Calculated properties

SrSiAs2 in I-42d, (110) surface plane, film thickness 10.1 Å by PBEsol+D3(BJ) => VBM depth below vacuum 4.26 eV